Relaxed structures from a DFT study of these cases:
- C on O's site with added H near the interface of amorphous Al2O3 on amorphous InGaZnO4
- C on O's site near the interface of amorphous Al2O3 on amorphous InGaZnO4

They can include metastable forms and reference structures, such as a clean host or a free molecule. Learned potentials proposed many of the starting structures, and made any amorphous part.

A periodic cell (Al52CGa20In20O157Zn20), relaxed in r2SCAN:
270
Lattice="11 0 0 0 11 0 0 0 25.6374" pbc="T T T"
C 5.418 6.808 0.123
O 0.255 9.901 0.22
Ga 8.29 3.57 0.295
O 7.565 9.438 0.263
In 2.599 3.867 0.461
Zn 6.962 0.231 0.741
Zn 3.593 0.52 0.692
Ga 6.299 5.326 1.073
In 3.531 7.297 1.117
O 1.412 7.768 1.14
In 9.413 9.08 1.071
O 5.947 3.304 1.151
O 8.25 5.253 1.175
In 0.036 6.212 1.294
O 9.163 2.633 1.61
O 3.342 9.86 1.644
O 0.427 0.915 1.725
O 3.087 2.169 1.651
Zn 0.079 2.83 1.658
O 3.278 5.243 1.808
Zn 1.481 9.689 1.849
O 5.828 0.364 2.365
O 0.44 4.514 2.386
O 8.763 10.604 2.442
O 9.619 7.484 2.514
Ga 5.831 2.203 2.581
O 6.25 5.621 2.966
Ga 10.33 0.313 3.075
Zn 8.374 5.815 3.131
O 4.253 7.682 3.104
Zn 4.453 4.809 3.321
Ga 2.863 2.042 3.466
Zn 8.891 2.925 3.501
O 0.356 9.733 3.486
In 4.249 9.863 3.521
O 0.999 6.768 3.683
O 7.182 2.161 3.826
O 4.587 2.817 3.841
Ga 1.246 4.915 4.022
Ga 10.676 8.005 3.989
In 7.312 10.955 4.141
O 2.924 0.4 4.232
O 1.61 3.039 4.314
O 9.318 4.563 4.345
Zn 2.798 7.173 4.295
In 5.94 7.243 4.401
O 6.024 9.347 4.419
O 10.108 1.48 4.471
O 3.094 5.267 4.656
O 7.904 6.895 5.016
Zn 1.561 10.234 5.032
O 2.914 8.874 5.146
Ga 5.714 2.575 5.47
O 8.717 10.097 5.467
O 6.215 4.32 5.646
Zn 0.127 2.957 5.657
O 10.594 8.14 5.782
O 6.456 0.937 5.882
O 0.788 4.923 5.943
In 8.245 4.974 6.055
O 4.992 6.866 6.222
In 2.786 4.123 6.424
In 9.736 0.572 6.474
O 4.138 2.422 6.58
In 8.605 8.26 6.586
O 0.765 10.764 6.719
Zn 0.227 6.557 6.774
Zn 2.774 0.979 7.048
O 9.709 2.652 7.023
In 3.797 8.323 6.976
O 1.499 2.54 7.152
O 4.101 10.43 7.314
Zn 5.635 5.376 7.372
O 9.358 6.342 7.431
O 1.682 7.713 7.629
In 6.306 10.876 7.635
O 6.998 8.867 7.791
O 7.428 4.442 7.928
Ga 0.764 9.335 7.907
O 8.394 0.44 8.123
O 3.967 4.549 8.114
In 8.082 2.564 8.545
O 6.052 1.885 8.641
Ga 4.397 2.734 8.56
O 10.072 9.079 8.644
In 0.247 3.054 8.779
O 3.299 1.201 9.111
Zn 8.553 5.527 9.09
O 4.137 8.366 9.077
O 5.884 6.165 9.248
Ga 3.838 10.261 9.23
O 1.909 9.796 9.351
O 10.905 1.13 9.526
Zn 2.209 7.647 9.611
In 6.267 8.18 9.639
O 9.472 3.814 9.668
O 5.661 10.412 9.821
O 1.694 3.888 10.005
In 9.323 10.92 9.969
Zn 1.608 0.557 10.098
Ga 9.958 7.913 10.146
O 8.288 7.09 10.245
Ga 4.641 5.293 10.263
O 4.548 3.418 10.396
O 0.457 6.93 10.387
Zn 6.09 1.289 10.55
O 8.05 1.513 10.585
O 3.164 6.41 10.757
Ga 2.887 3.002 11.189
O 9.742 9.383 11.31
In 1.207 5.321 11.588
O 2.185 1.391 11.693
In 9.209 2.847 11.709
O 3.387 9.354 11.806
O 5.419 5.92 11.977
Zn 7.494 6.266 11.951
Ga 4.222 7.497 11.953
O 5.896 8.48 11.955
O 5.215 1.22 12.239
O 10.975 3.668 12.257
Zn 5.017 10.321 12.348
O 8.132 4.534 12.388
O 2.834 4.223 12.538
O 10.124 1.069 12.755
Ga 0.945 1.268 13.027
Ga 9.799 8.932 13.1
O 8.312 7.734 13.221
Ga 2.301 9.116 13.302
Zn 4.37 4.886 13.391
O 0.558 8.276 13.408
O 3.268 7.355 13.498
O 0.615 5.604 13.646
Ga 5.938 2.036 13.677
Ga 6.701 8.435 13.749
O 7.791 2.179 13.763
O 1.543 10.749 13.891
O 5.884 3.843 14.018
Al 0.081 3.985 14.038
Al 7.772 4.051 14.045
O 6.268 10.187 14.053
O 1.007 2.506 14.339
Al 0.679 6.984 14.638
O 9.505 9.932 14.594
In 9.327 1.068 14.77
O 9.464 3.797 14.836
O 7.493 5.565 15.038
O 3.133 9.233 15.099
O 5.757 7.6 15.213
O 4.143 5.692 15.331
Al 3.667 7.506 15.309
O 5.338 1.446 15.369
O 10.239 7.236 15.606
Al 1.96 10.44 15.619
O 1.998 6.778 15.75
Al 6.208 10.926 15.653
O 3.092 3.393 15.834
Al 5.846 5.675 15.804
Al 8.679 6.483 16.029
Al 1.429 2.513 16.08
O 0.691 4.258 16.111
Al 2.476 5.045 16.075
Al 9.852 8.972 16.055
O 7.849 0.306 16.214
O 2.265 0.986 16.309
Al 4.621 2.757 16.398
O 8.212 8.233 16.353
O 0.493 9.666 16.363
O 10.559 1.863 16.475
Al 9.861 3.574 16.659
O 5.768 4.095 16.772
O 5.558 9.751 16.79
Al 6.534 8.209 16.909
O 8.105 2.81 17.231
O 8.967 5.147 17.191
O 3.99 7.66 17.293
O 6.673 6.38 17.36
Al 7.313 4.329 17.599
O 2.758 10.16 17.718
Al 7.933 1.153 17.76
Al 4.217 9.306 17.838
O 4.317 1.925 17.915
O 2.555 5.202 17.853
Al 2.66 1.042 18.134
O 1.567 2.563 18.074
Al 1.01 9.573 18.067
Al 2.753 6.87 18.321
O 10.347 3.502 18.506
O 10.207 9.079 18.547
O 6.518 0.545 18.645
Al 1.193 4.295 18.637
O 1.394 7.942 18.561
Al 10.915 1.78 18.65
O 6.775 8.503 18.695
O 0.893 0.181 18.849
O 9.349 0.809 18.756
O 0.155 5.733 18.913
Al 7.236 6.792 19.122
Al 9.49 5.03 19.218
O 7.497 4.728 19.32
O 8.97 6.819 19.345
Al 10.723 7.428 19.278
Al 5.14 1.52 19.447
O 4.582 9.347 19.636
Al 9.515 10.293 19.645
Al 6.422 9.966 19.771
O 3.356 0.895 19.886
O 3.463 6.743 19.942
O 5.958 6.391 20.307
O 5.962 2.829 20.449
O 1.938 4.23 20.355
O 0.48 1.895 20.464
O 8.027 10.174 20.503
Al 1.021 0.168 20.724
Al 6.199 4.641 20.742
Al 4.865 7.767 20.713
O 5.6 0.36 20.866
O 2.148 9.715 20.908
Al 3.808 10.506 20.934
O 9.806 4.676 20.954
O 0.132 7.455 21.01
Al 2.974 5.492 21.08
O 10.486 10.338 21.074
O 6.235 8.769 21.438
Al 1.331 2.99 21.482
Al 6.617 1.667 21.781
O 4.426 4.669 21.757
Al 0.08 5.754 21.816
Al 1.686 8.13 21.81
O 3.708 8.056 22.08
Al 7.618 9.607 22.126
O 8.257 2.37 22.237
O 7.216 4.919 22.229
O 1.831 6.256 22.183
Al 8.883 4.189 22.399
O 1.038 0.428 22.536
O 2.726 2.421 22.49
O 0.504 3.971 22.666
O 3.906 10.902 22.75
Al 4.16 3.342 22.91
Al 10.627 10.223 22.863
O 7.069 0.131 22.986
O 9.076 9.07 22.997
O 5.582 2.3 23.101
O 9.816 5.903 23.105
Al 2.503 0.817 23.309
O 0.727 8.811 23.277
Al 6.657 5.689 23.726
Al 4.156 8.004 23.749
Al 5.407 10.921 23.724
Al 8.695 1.649 23.828
Al 9.333 7.449 23.75
O 7.615 7.15 24.102
O 10.031 0.516 24.152
O 9.36 3.479 24.208
O 5.095 6.486 24.197
O 5.444 9.188 24.174
Al 0.116 3.917 24.353
O 4.091 3.506 24.67
O 2.778 8.102 24.749
O 6.787 4.303 24.784
O 2.179 0.495 24.966
Al 5.772 2.683 24.989
Al 1.039 8.408 25.026
Al 6.595 8.227 25.14
O 5.219 0.846 25.239
O 7.552 1.84 25.194
O 0.665 2.557 25.345
O 0.939 5.121 25.327
O 10.256 7.607 25.276
Al 0.469 0.719 25.486

A periodic cell (Al52CGa20In20O157Zn20, charge -1, net moment 1 μB), relaxed in r2SCAN:
270
Lattice="11 0 0 0 11 0 0 0 25.6374" pbc="T T T"
O 7.61 9.518 0.147
O 0.27 9.894 0.219
Ga 8.272 3.584 0.291
In 2.601 3.871 0.44
C 5.601 7.019 0.561
Zn 6.921 0.244 0.688
Zn 3.594 0.525 0.685
In 9.398 9.085 1.041
Ga 6.39 5.385 1.148
In 3.562 7.307 1.099
O 1.435 7.76 1.13
O 5.976 3.324 1.155
O 8.331 5.239 1.227
In 0.026 6.221 1.288
O 3.088 2.177 1.644
O 9.145 2.61 1.6
Zn 0.06 2.841 1.645
O 0.424 0.924 1.724
O 3.342 9.876 1.657
O 3.263 5.247 1.792
Zn 1.483 9.668 1.841
O 5.85 0.371 2.354
O 0.415 4.519 2.395
O 9.626 7.501 2.519
O 8.78 10.571 2.466
Ga 5.852 2.212 2.575
Ga 10.34 0.308 3.071
O 6.303 5.512 3.087
Zn 8.423 5.812 3.184
O 4.229 7.663 3.166
Zn 4.446 4.812 3.283
Ga 2.875 2.037 3.457
Zn 8.886 2.924 3.486
O 0.379 9.739 3.496
In 4.255 9.838 3.527
O 0.991 6.768 3.698
O 7.185 2.157 3.845
O 4.596 2.813 3.837
Ga 1.257 4.912 4.009
Ga 10.68 8.021 3.992
In 7.317 10.937 4.124
O 2.947 0.401 4.241
O 1.622 3.035 4.313
Zn 2.778 7.173 4.327
O 9.345 4.524 4.394
In 5.946 7.212 4.395
O 6.039 9.325 4.412
O 10.114 1.473 4.472
O 3.102 5.259 4.65
O 7.92 6.878 5.04
Zn 1.572 10.251 5.034
O 2.903 8.877 5.183
Ga 5.72 2.549 5.462
O 8.713 10.089 5.481
Zn 0.106 2.978 5.637
O 6.23 4.276 5.718
O 10.601 8.143 5.792
O 6.448 0.905 5.874
O 0.801 4.918 5.941
In 8.245 4.954 6.084
O 5.021 6.86 6.244
In 2.792 4.099 6.401
In 9.736 0.573 6.465
O 4.138 2.398 6.579
In 8.609 8.25 6.593
O 0.766 10.764 6.727
Zn 0.235 6.549 6.766
Zn 2.771 0.967 7.043
O 9.706 2.651 7.03
In 3.811 8.31 6.985
O 1.493 2.528 7.14
O 4.109 10.421 7.325
Zn 5.635 5.36 7.393
O 9.376 6.336 7.447
O 1.685 7.699 7.64
In 6.31 10.868 7.636
O 7.012 8.865 7.815
Ga 0.766 9.322 7.897
O 7.441 4.452 7.977
O 8.396 0.442 8.122
O 3.955 4.531 8.108
O 6.053 1.878 8.643
In 8.084 2.563 8.555
Ga 4.394 2.725 8.554
O 10.076 9.076 8.65
In 0.257 3.041 8.77
O 3.294 1.196 9.117
Zn 8.593 5.521 9.112
O 4.136 8.363 9.09
Ga 3.838 10.258 9.233
O 5.867 6.161 9.264
O 1.907 9.788 9.351
O 10.905 1.129 9.548
Zn 2.207 7.64 9.615
In 6.264 8.172 9.649
O 9.494 3.801 9.68
O 5.657 10.411 9.835
O 1.695 3.873 10.011
In 9.323 10.911 9.96
Zn 1.606 0.542 10.109
Ga 9.96 7.911 10.15
Ga 4.637 5.283 10.283
O 8.291 7.085 10.256
O 4.547 3.408 10.398
O 0.454 6.921 10.394
Zn 6.088 1.29 10.553
O 8.051 1.505 10.59
O 3.158 6.403 10.767
Ga 2.887 2.986 11.193
O 9.743 9.383 11.312
In 1.204 5.308 11.589
O 2.185 1.378 11.704
In 9.219 2.833 11.713
O 3.379 9.351 11.817
O 5.414 5.916 11.991
Zn 7.491 6.259 11.96
Ga 4.215 7.494 11.96
O 5.889 8.475 11.958
O 5.21 1.219 12.243
O 10.981 3.656 12.267
Zn 5.014 10.319 12.342
O 8.133 4.523 12.381
O 2.836 4.214 12.539
O 10.127 1.063 12.771
Ga 0.949 1.257 13.046
Ga 9.797 8.932 13.101
O 8.306 7.737 13.218
Ga 2.299 9.117 13.319
Zn 4.362 4.883 13.406
O 0.554 8.275 13.411
O 3.265 7.351 13.505
O 0.603 5.602 13.64
Ga 5.932 2.03 13.685
O 7.785 2.171 13.763
Ga 6.694 8.434 13.752
O 1.543 10.745 13.919
O 5.883 3.838 14.012
Al 0.085 3.981 14.048
Al 7.769 4.045 14.039
O 6.262 10.188 14.052
O 1.018 2.505 14.347
Al 0.671 6.978 14.637
O 9.505 9.931 14.595
In 9.32 1.067 14.78
O 9.46 3.783 14.831
O 7.489 5.566 15.02
O 3.134 9.227 15.106
O 5.753 7.598 15.21
O 4.143 5.689 15.336
Al 3.664 7.501 15.318
O 5.33 1.443 15.377
O 10.229 7.23 15.601
O 1.993 6.772 15.742
Al 1.967 10.431 15.656
Al 6.198 10.921 15.657
O 3.092 3.397 15.845
Al 5.847 5.674 15.805
Al 8.664 6.483 16.03
Al 1.431 2.514 16.091
O 0.687 4.26 16.102
Al 2.474 5.048 16.087
Al 9.852 8.967 16.052
O 7.84 0.299 16.213
O 2.268 0.99 16.321
O 8.209 8.237 16.347
Al 4.614 2.75 16.419
O 0.486 9.659 16.38
O 10.557 1.864 16.477
Al 9.848 3.571 16.658
O 5.766 4.091 16.77
O 5.544 9.74 16.78
Al 6.533 8.211 16.913
O 8.095 2.793 17.222
O 8.95 5.137 17.173
O 6.676 6.382 17.346
O 3.983 7.651 17.294
Al 7.311 4.312 17.602
O 2.747 10.148 17.703
Al 7.911 1.139 17.766
Al 4.213 9.299 17.846
O 4.308 1.923 17.934
O 2.547 5.208 17.863
O 1.559 2.576 18.073
Al 1.004 9.572 18.093
Al 2.649 1.04 18.155
Al 2.759 6.871 18.345
O 10.328 3.503 18.498
O 6.499 0.514 18.634
Al 10.898 1.784 18.635
Al 1.168 4.303 18.633
O 1.391 7.933 18.561
O 10.208 9.083 18.572
O 6.779 8.5 18.69
O 0.884 0.205 18.829
O 9.335 0.804 18.75
O 0.126 5.739 18.874
Al 7.225 6.787 19.125
Al 9.475 5.031 19.228
O 7.501 4.722 19.311
O 8.959 6.819 19.344
Al 10.714 7.424 19.28
Al 5.131 1.482 19.469
O 4.575 9.325 19.626
Al 9.492 10.295 19.654
Al 6.402 9.946 19.79
O 3.357 0.854 19.893
O 3.462 6.744 19.968
O 5.947 6.372 20.289
O 6.013 2.786 20.419
O 1.874 4.253 20.352
O 0.457 1.916 20.453
O 8.011 10.172 20.511
Al 0.986 0.198 20.718
Al 6.179 4.613 20.738
Al 4.869 7.744 20.762
O 2.054 9.741 20.831
O 5.598 0.331 20.876
O 9.82 4.678 20.956
O 0.135 7.447 21.007
Al 3.759 10.418 20.96
Al 2.969 5.466 21.067
O 10.452 10.375 21.084
O 6.245 8.753 21.428
Al 1.305 3.001 21.483
O 4.398 4.541 21.598
Al 6.625 1.651 21.78
Al 0.097 5.76 21.833
Al 1.683 8.164 21.783
O 3.64 8.311 21.998
Al 7.611 9.601 22.139
O 8.276 2.35 22.231
O 7.22 4.884 22.207
O 1.867 6.284 22.178
Al 8.872 4.191 22.392
O 1.023 0.451 22.531
O 2.702 2.443 22.49
O 0.51 3.994 22.677
O 3.885 10.948 22.746
Al 4.16 3.344 22.879
Al 10.62 10.228 22.867
O 7.053 0.125 22.994
O 9.082 9.064 22.992
O 5.6 2.337 23.087
O 9.82 5.912 23.106
Al 2.487 0.844 23.307
O 0.746 8.836 23.27
O 5.053 6.479 23.456
Al 4.167 7.948 23.645
Al 6.582 5.739 23.653
Al 5.381 10.906 23.721
Al 8.699 1.658 23.829
Al 9.306 7.441 23.764
O 7.6 7.152 24.125
O 10.027 0.518 24.166
O 9.352 3.488 24.205
O 5.408 9.183 24.169
Al 0.102 3.927 24.358
O 4.083 3.517 24.645
O 2.805 8.03 24.714
O 6.762 4.392 24.809
O 2.174 0.507 24.965
Al 5.774 2.736 24.971
Al 1.071 8.395 25.007
Al 6.583 8.252 25.138
O 5.21 0.868 25.223
O 7.537 1.879 25.171
O 0.655 2.561 25.342
O 0.929 5.122 25.334
O 10.267 7.607 25.27
Al 0.466 0.717 25.489

A periodic cell (Al52CGa20In20O157Zn20, charge +3, net moment 1 μB), relaxed in r2SCAN:
270
Lattice="11 0 0 0 11 0 0 0 25.6374" pbc="T T T"
Ga 9.3 2.999 0.129
Al 0.618 0.789 0.196
O 0.299 10.024 0.238
In 2.213 3.549 0.262
O 7.464 9.138 0.304
Zn 6.574 10.726 0.725
Zn 3.72 0.568 0.824
O 9.044 4.781 0.814
O 1.308 7.741 1.016
In 3.36 7.73 0.97
Ga 7.144 4.751 1.097
In 10.901 6.018 1.054
O 6.017 6.428 1.117
O 6.117 3.091 1.24
In 9.358 8.978 1.161
O 3.138 2.245 1.666
O 3.394 9.749 1.743
O 9.452 2.325 1.935
C 5.091 6.773 1.88
Zn 1.481 9.778 1.908
O 0.749 0.804 2.019
O 1.116 4.559 2.046
O 5.559 0.274 2.248
Zn 0.25 2.799 2.368
Ga 5.965 2.013 2.642
O 9.843 7.251 2.586
O 8.937 10.407 2.603
O 7.223 4.797 2.99
O 5.056 6.619 3.139
Ga 10.444 0.26 3.244
Zn 8.567 3.191 3.397
Ga 2.967 2.033 3.483
Zn 8.639 6.014 3.597
O 1.631 6.769 3.608
O 0.504 9.604 3.564
In 4.439 10.053 3.648
O 7.306 1.841 3.877
O 4.737 2.602 3.912
Ga 1.647 4.904 3.862
Ga 0.13 7.79 3.905
O 1.475 2.961 4.023
O 6.29 9.218 4.048
Zn 5.486 4.667 4.066
O 2.976 0.392 4.286
In 7.672 10.812 4.355
O 9.613 4.391 4.498
O 3.484 4.903 4.498
Zn 3.424 6.879 4.505
O 10.243 1.247 4.75
O 3.325 8.744 4.998
Zn 1.761 10.015 5.037
O 8.023 6.7 5.349
Zn 0.028 3.014 5.5
Ga 5.672 2.249 5.584
In 6.356 7.866 5.558
O 6.337 3.998 5.716
O 1.076 4.917 5.738
O 10.839 7.856 5.674
O 6.277 0.542 5.833
O 8.889 9.982 5.814
O 4.822 6.678 6.241
In 8.506 4.691 6.257
In 2.851 3.985 6.396
O 4.083 2.238 6.604
O 1.017 10.6 6.73
In 9.971 0.539 6.798
Zn 0.47 6.379 6.795
In 9.054 8.112 6.798
O 1.411 2.507 7.035
O 9.609 2.764 7.048
Zn 2.698 0.845 7.08
In 3.731 8.231 7.136
O 4.085 10.286 7.419
Zn 5.673 5.228 7.485
O 6.932 8.617 7.547
O 9.661 6.109 7.552
O 1.772 7.621 7.697
In 6.37 10.77 7.74
O 7.434 4.469 8.034
Ga 0.871 9.258 7.989
O 3.974 4.425 8.078
O 8.391 0.392 8.278
O 10.142 8.889 8.518
O 6.011 1.829 8.585
In 8.028 2.54 8.613
Ga 4.346 2.642 8.595
In 0.242 3.078 8.71
O 10.902 0.982 9.07
O 3.281 1.117 9.124
Zn 8.665 5.474 9.19
O 4.145 8.287 9.225
O 5.815 6.117 9.279
Ga 3.836 10.176 9.364
O 1.889 9.719 9.475
In 6.288 8.113 9.647
O 9.51 3.764 9.725
Zn 2.173 7.585 9.736
O 5.738 10.331 9.798
Zn 1.536 0.579 9.999
O 1.656 3.856 10.008
Ga 9.944 7.896 10.125
O 8.251 7.09 10.208
In 9.364 0.17 10.273
O 4.513 3.377 10.422
Ga 4.636 5.255 10.357
O 0.413 6.882 10.41
Zn 6.008 1.261 10.546
O 7.897 1.681 10.614
O 3.123 6.325 10.829
Ga 2.853 2.987 11.211
O 9.649 9.356 11.222
O 2.108 1.381 11.614
In 1.144 5.265 11.604
In 9.121 2.957 11.739
O 3.393 9.41 11.749
O 5.381 5.915 12.031
Zn 7.449 6.365 11.999
Ga 4.197 7.505 11.953
O 5.869 8.467 12.009
O 10.083 0.966 12.158
O 5.165 1.202 12.243
O 10.995 3.53 12.335
O 8.13 4.651 12.427
Zn 4.987 10.315 12.442
O 2.744 4.151 12.616
Ga 0.77 1.313 12.849
Ga 9.735 9.016 13.027
O 8.273 7.805 13.249
Ga 2.225 9.19 13.209
O 0.475 8.346 13.319
Zn 4.312 4.849 13.405
O 3.168 7.443 13.444
O 0.355 5.644 13.543
Ga 5.959 2.009 13.649
O 7.839 2.197 13.701
Ga 6.654 8.479 13.797
O 1.413 10.807 13.762
O 5.855 3.81 13.966
Al 7.673 4.129 14.049
Al 10.934 4.009 14.091
O 6.247 10.245 14.088
O 0.408 2.22 14.412
Al 0.547 7.034 14.517
O 9.429 10.101 14.482
In 9.331 1.202 14.866
O 9.301 3.877 14.89
O 7.348 5.656 15.015
O 2.993 9.316 15.048
O 5.642 7.673 15.224
O 4.032 5.744 15.273
Al 3.522 7.578 15.251
O 5.314 1.508 15.359
O 10.133 7.348 15.514
Al 1.785 10.515 15.499
O 1.867 6.811 15.615
Al 6.181 0.001 15.682
O 2.962 3.416 15.73
Al 5.713 5.791 15.809
O 0.608 4.285 15.86
Al 8.59 6.574 15.937
Al 9.72 9.08 15.927
Al 2.349 5.089 15.971
Al 1.269 2.55 16.06
O 2.106 1.031 16.248
O 7.819 0.408 16.262
Al 4.514 2.817 16.337
O 8.096 8.326 16.275
O 0.327 9.782 16.312
O 10.409 1.999 16.657
Al 9.686 3.7 16.698
O 5.633 4.183 16.747
O 5.473 9.833 16.784
Al 6.435 8.286 16.901
O 8.869 5.293 17.159
O 3.828 7.749 17.203
O 7.989 2.959 17.281
O 6.543 6.454 17.373
Al 7.173 4.487 17.59
O 2.288 5.321 17.746
Al 4.071 9.4 17.746
O 2.6 10.23 17.705
Al 7.836 1.293 17.798
O 4.165 1.968 17.849
O 1.475 2.678 17.999
Al 0.857 9.673 18.019
Al 2.51 1.105 18.073
Al 2.62 6.957 18.248
O 10.312 3.738 18.498
O 1.205 7.977 18.453
O 6.399 0.674 18.638
Al 10.797 1.928 18.585
O 10.106 9.244 18.598
O 6.701 8.581 18.676
O 0.759 0.318 18.775
Al 1.181 4.345 18.751
O 9.22 1.009 18.852
Al 7.164 6.881 19.115
O 7.39 4.85 19.324
Al 9.366 5.11 19.319
O 8.928 6.893 19.259
Al 10.604 7.604 19.304
Al 4.958 1.634 19.401
O 0.191 5.773 19.508
O 4.463 9.478 19.525
Al 6.307 10.076 19.691
Al 9.448 10.472 19.681
O 3.469 6.808 19.803
O 3.177 0.99 19.886
O 2.241 4.188 20.223
O 0.466 2.095 20.384
O 5.755 2.978 20.409
O 5.929 6.534 20.365
O 7.936 10.223 20.473
Al 1.011 0.374 20.614
Al 4.753 7.891 20.602
O 5.448 0.488 20.834
Al 6.072 4.781 20.778
O 2.01 9.857 20.834
Al 3.7 10.56 20.914
Al 2.99 5.592 21.007
O 10.927 7.793 21.018
O 9.499 4.804 21.061
O 10.434 10.583 21.096
O 6.009 8.969 21.341
Al 1.48 3.077 21.386
Al 0.051 5.932 21.45
Al 6.394 1.809 21.666
Al 1.561 8.303 21.72
O 4.396 4.844 21.868
O 1.787 6.494 21.889
O 3.599 8.305 21.961
Al 7.418 9.66 22.031
O 8.089 2.254 22.072
Al 8.635 3.939 22.284
O 0.666 4.261 22.313
O 7.074 4.842 22.294
O 1.107 0.696 22.475
O 2.772 2.585 22.537
Al 10.829 10.527 22.801
O 3.821 10.996 22.772
O 6.987 0.184 22.951
Al 4.159 3.513 23.039
O 10.281 6.213 23.11
O 5.525 2.337 23.158
O 8.213 8.694 23.22
O 0.688 9.019 23.259
Al 2.521 1.024 23.353
Al 8.368 1.255 23.569
Al 4.205 8.243 23.584
Al 5.334 0.11 23.689
Al 10.928 4.694 23.791
Al 6.608 5.669 23.796
Al 9.272 7.383 23.831
O 9.751 0.297 23.898
O 9.451 3.727 23.863
O 5.465 7.016 23.872
O 5.44 9.409 24.218
Al 6.829 8.239 24.511
O 7.826 6.699 24.554
O 2.817 8.28 24.672
O 4.003 3.55 24.799
O 6.543 4.401 24.941
Al 0.959 8.535 24.98
O 2.244 0.842 25.069
O 7.787 1.968 25.072
Al 5.9 2.712 25.104
O 0.995 5.098 25.098
O 5.316 0.902 25.277
O 10.232 7.75 25.277
O 0.187 2.478 25.566
